Calculated properties

Crystal	Symmetry	Theory	Remark	Formation energy [eV/atom]
ordered Hf0.25Zr0.75O2	P1	r2SCAN	-	-3.76
ordered Cd0.75Hg0.25S0.5Te0.5	R3m	PET-OMAD-S (machine-learned potential)	-	-0.38
Sc2AlC MAX phase	-	r2SCAN+rVV10	-	-0.56
A15 V3Au	Pm-3n	OFR2	doubtful: it includes the strain energy of another functional's geometry	-0.07
LiHfRhPb	F-43m	BLYP	-	-0.45
CsMg4As3	P4/mmm	PET-OMAD-S (machine-learned potential)	-	-0.66
Mg2PtPd	I4/mmm	WC	-	-0.78
GaSn2	C2/m	r2SCAN	-	0.23